Calculated properties

With HSE12, we obtain for a sheet of MgV2Cl6 (C2/m) (2 layers) (remark: not the ground state) a me* of 0.84 m_0.

Calculations on tetragonal AgCoZr4(110) (P4/mmm) (6.8 Å thin film) with HSE06 (remark: doubtful: it includes the strain energy of another functional's geometry) yield a surface energy γ of 1.9 J/m^2.